r2SCAN+rVV10 gives a neutral Ag vacancy in AgCuIn2Bi2 (F222) (36-atom cell, from the pure elements) an E_form of 0.0 eV.

r2SCAN gives a neutral Si-on-Rh antisite in NbRhSi (Pnma) (24-atom cell, from the pure elements) an E_form of 2.0 eV.

HSE06 predicts that a neutral N vacancy in La2NiN2 (I4/mmm) (25-atom cell, from the pure elements) (remark: doubtful: it includes the strain energy of another functional's geometry) has an E_form of 2.6 eV.

r2SCAN gives neutral hydrogen in an interstitial position (H(i)) in WC-type ZrSe (54-atom cell, Se-rich) an E_form of -0.3 eV.

MACE-MPA-0 (machine-learned potential) predicts that a neutral vacant gallium site (Va(Ga)) (12-fold site) in Zr-Mn-Ga compound ZrMnGa5 (No. 123) (28-atom cell, from the pure elements) has an E_form of 0.9 eV.

vdW-DF2 predicts that a neutral Sc vacancy (3-fold site) in Sc3C (R-3m) (36-atom cell, Sc-rich) (remark: doubtful: it includes the strain energy of another functional's geometry) has an E_form of 3.2 eV.

r2SCAN+rVV10 predicts that a neutral vanadium-on-titanium antisite defect in titanium tantalum vanadium oxide (TiTaV2O6) (No. 146) (40-atom cell, from the pure elements) has an E_form of 1.3 eV.

r2SCAN predicts that a neutral vacant nitrogen site (Va(N)) (site 2 of 2) in Sc10Ge4N3 (No. 139) (34-atom cell, from the pure elements) has an E_form of 4.7 eV.

BEEF-vdW predicts that a neutral Zr vacancy (7-fold site) in Zr5Pb3Sb (P63/mcm) (36-atom cell, from the pure elements) (remark: doubtful: it includes the strain energy of another functional's geometry) has an E_form of 1.5 eV.

PBEsol gives a neutral vacant gallium site (Va(Ga)) (site 2 of 2) in HgGa2S2Se2 (No. 5) (35-atom cell, from the pure elements) an E_form of 3.5 eV.

HSE06 predicts that a neutral yttrium-on-lanthanum antisite defect (Y(La)) in lanthanum yttrium oxide (La2Y2O) (No. 123) (30-atom cell, from the pure elements) (remark: doubtful: it includes the strain energy of another functional's geometry) has an E_form of 0.3 eV.

HSE06 gives a neutral vacant indium site (Va(In)) (site 2 of 3) in Au-In-Bi compound Au4In7Bi (No. 215) (24-atom cell, from the pure elements) (remark: doubtful: it includes the strain energy of another functional's geometry) an E_form of 1.0 eV.

N12 gives a neutral vacant selenium site (Va(Se)) (site 3 of 5) in TaSn2SSe5 (No. 8) (27-atom cell, from the pure elements) (remark: doubtful: it includes the strain energy of another functional's geometry) an E_form of 1.0 eV.

HSE06 predicts that neutral oxygen in an interstitial position (O(i)) in hafnium silicide (Hf5Si4) (No. 162) (54-atom cell, Si-rich) (remark: doubtful: it includes the strain energy of another functional's geometry) has an E_form of -2.1 eV.

HSE06 gives a neutral molybdenum-on-titanium antisite defect (Mo(Ti)) in Ti-Mo compound TiMo7 (No. 123) (32-atom cell, Ti-rich) (remark: doubtful: it includes the strain energy of another functional's geometry) an E_form of 0.6 eV.

HSE06 gives a neutral phosphorus-on-aluminum antisite defect (P(Al)) in Ga3AlN2P2 (No. 38) (32-atom cell, from the pure elements) (remark: doubtful: it includes the strain energy of another functional's geometry) an E_form of 2.8 eV.

HSE06 gives a neutral vacant bromine site (Va(Br)) (site 2 of 2) in potassium strontium tin bromide (K2SrSnBr6) (No. 146) (30-atom cell, from the pure elements) an E_form of 3.4 eV.

optB88-vdW predicts that a neutral gold-on-gallium antisite defect (Au(Ga)) (site 1 of 3) in Ni-Au-Ga compound Ni4AuGa3 (No. 123) (32-atom cell, from the pure elements) (remark: doubtful: it includes the strain energy of another functional's geometry) has an E_form of 0.9 eV.

optB88-vdW gives a neutral titanium-on-aluminum antisite defect (Ti(Al)) (next to 8 Al, 2 Ti and 2 W) in Ti-Nb-W-Al compound TiNb2WAl12 (No. 35) (48-atom cell, from the pure elements) (remark: doubtful: it includes the strain energy of another functional's geometry) an E_form of 0.7 eV.

PET-OMat-S (machine-learned potential) predicts that a neutral vacant germanium site (Va(Ge)) (next to 1 C) in Ge3SiC (No. 12) (30-atom cell, from the pure elements) has an E_form of 1.2 eV.

r2SCAN gives neutral nitrogen in an interstitial position (N(i)) in Ir (No. 12) (27-atom cell, from the pure elements) (remark: doubtful) an E_form of 3.2 eV.

HSE06 gives a neutral indium-on-aluminum antisite defect (In(Al)) (site 4 of 4) in In2Al4PSb5 (No. 1) (24-atom cell, from the pure elements) (remark: doubtful: it includes the strain energy of another functional's geometry) an E_form of 0.3 eV.

HSE06 predicts that a neutral niobium-on-vanadium antisite defect (Nb(V)) in niobium tungsten vanadium carbide (Nb3WVC5) (No. 160) (40-atom cell, from the pure elements) (remark: doubtful: it includes the strain energy of another functional's geometry) has an E_form of -0.9 eV.

r2SCAN+D3(BJ)-ATM gives a neutral tantalum-on-molybdenum antisite defect (Ta(Mo)) in Ta-Mo compound Ta7Mo (No. 47) (32-atom cell, Mo-rich) an E_form of 0.5 eV.